Computed values

COOH on acac-precovered Rh(211) (1.7 acac/nm²), 1.78 nm² cell, acac: acetylacetonate / rev-vdW-DF2 (remark: this method missed its lab check on clean surfaces; the clean surface's cell may differ in width) / ΔE_ads relative to the clean surface (positive = weaker adsorption) -0.32 eV